Computed values

- orthorhombic MoW₃O₈F₈ (space group Imm2, #44): PET-OMAD-S (machine-learned potential) (remark: doubtful: it includes the strain energy of another functional's geometry) mixing enthalpy with respect to Cmcm WO₂F₂ and Cmcm MoO₂F₂ 3.036 meV per atom